Crystal, Space group, System, lab value, Functional, Remark, Computed minimum direct band gap [eV]
Al5AsPSb3, "Imm2, no. 44", -, -, MS0, -, 1.440
BBrMg2N2, "C2/c, no. 15", at 2 GPa, -, LAK, -, 4.765
NbO5V, "P4/nmm, no. 129", at 3 GPa, -, B1WC, -, 3.066
AuO3Se, "P-1, no. 2", -, -, HSE06+D3(BJ), -, 1.027
Mg2CdZnO4, P-4m2, -, -, WC, -, 1.296
Mg3PbSeTe3, "P3m1, no. 156", -, -, GLLB-SC, -, 3.038
AgCaSe3Y, "Cmcm, no. 63", -, -, HSE06, -, 2.381
Al3As4Ga2InSb2, "Cm, no. 8", -, -, HISS, -, 1.190
BaIn2Se3Te, "C2, no. 5", "-3% biaxial strain in the (100) plane, other dimensions held", -, HISS+SOC, -, 2.736
Mg5ZnO6, P-6m2, -, -, HSE06, -, 4.623
Sr2AuO2Br, R-3m, on the lattice of Ba2AuO2Br, -, RS-DDH, -, 4.786
PtS4Se2Sn2, "C2/m, no. 12", +0.5% biaxial strain in the (100) plane, -, GW (G0W0 from HSE06), -, 2.167
Cu2MgSnSe4, I-42m, -, -, HISS, -, 1.374
Pb2S3SeZn2, "Pm, no. 6", -, -, HSE06, -, 2.602
CdF6He2Hf, "Fm-3m, no. 225", on the lattice of CdHe2TiF6, -, HSE06, -, 9.717
HfS2, "R-3m, no. 166", -, -, rVV10, -, 1.890
O2P2S3Sr2, "C2/m, no. 12", -, -, HSE06, -, 1.828
Cd2Hg3Se8Zn3, "P3m1, no. 156", -, -, r2SCAN, -, 0.214
AsF6Tl, "R-3m, no. 166", on the lattice of TlSbF6, -, r2SCAN, -, 5.833
chalcopyrite As2CdSi, -, +4.5% shear strain between [110] and [001], "unstrained As2CdSi (chalcopyrite, I-42d): band gap = 1.55 eV", SCAN+rVV10, -, 0.899
Ga5In3N8, "P3m1, no. 156", -, -, HSE06, -, 1.439
In2S2Se, Imm2, -, -, HLE16, -, 1.075
Ag2MgSe4Sn, "I-4, no. 82", -, -, LDA, doubtful: the gap is so narrow that the bands may be crossed or inverted, 0.082
ScAlN2, P-4m2, at 4.5 GPa, -, B3LYP, -, 4.729